Calculated properties

[LDA] Mg2Zn2SiGeS8 [C2/m], neutral S vacancy (next to 1 Mg, 1 Si and 2 Zn), 28-atom cell, from the pure elements (remark: doubtful: it includes the strain energy of another functional's geometry): formation energy = 1.25 eV
[SevenNet-0 (machine-learned potential)] cubic perovskite barium zirconate, neutral vacancy on the zirconium sublattice, 35-atom cell, μi = μi(pure element): formation energy = 15.38 eV
[BLYP] Mg2ZnO3 [P2/m], neutral vacancy on the oxygen sublattice (site 4 of 4), 48-atom cell, μi = μi(pure element): formation energy = 5.55 eV
[LAK] ZrSi2 [Cmcm], neutral B interstitial, 30-atom cell, Si-rich (remark: doubtful: it includes the strain energy of another functional's geometry): formation energy = 2.68 eV